First-principles data

We ran vdW-DF2 on Cs3 F1 O4 S1 (space group P-43m, no. 215) and found that its Poisson's ratio (Hill average) is 0.326, its longitudinal speed of sound in a polycrystal is 3.521 km/s, its transverse speed of sound in a polycrystal is 1.791 km/s and its elastic Debye temperature is 208.7 K. When BaSrSnGe (space group Amm2) is calculated with DFT (PBEsol), the Poisson's ratio (Hill average) is 0.242, the longitudinal speed of sound in a polycrystal is 3.505 km/s, the transverse speed of sound in a polycrystal is 2.044 km/s and the elastic Debye temperature is 210.5 K.